Computed values

With HSE, we obtain for the chlorine-on-oxygen substitutional defect in InGaZnO4 (amorphous, 270 K/ps cooling) (in place of an O atom that was bonded to Ga at 1.90 and 2.04 Å and In at 2.12 and 2.30 Å, Fermi level at the bottom of the conduction band, with 1/2 Cl2 and 1/2 O2 as references) (remark: a learned potential made the glass; not checked against measurements; one site in one model; includes a lasting rearrangement of the glass) a formation energy of the defect in the +1 charge state of 2.28 eV.